First-principles data

Within PBE, MnFe (P4/mmm) is found to have a total magnetic moment per atom of 0.40 μB per atom.
Within r2SCAN+rVV10, CuCoSe2Br4 (Cc) is found to have a total magnetic moment per atom of 0.00 μB per atom.
Within r2SCAN+rVV10, W2NCl8 (P-1) (remark: the magnetic order is undecided) is found to have a total magnetic moment per atom of 0.09 μB per atom.
Within r²SCAN, La2AlO3N (Cmcm) is found to have a total magnetic moment per atom of 0.00 μB per atom.
MoO2 (Pnma) was studied in r2SCAN+U, where its total magnetic moment per atom equals 0.67 μB per atom.
antifluorite Li2O was studied in r2SCAN0, where its total magnetic moment per atom equals 0.00 μB per atom.
Nd2O3 (P4/mbm) was studied in r²SCAN (remark: 4f moments left out), where its total magnetic moment per atom equals 0.00 μB per atom.
Li2(N3)Cl (Ibam) was studied in PBE, where its total magnetic moment per atom equals 0.00 μB per atom.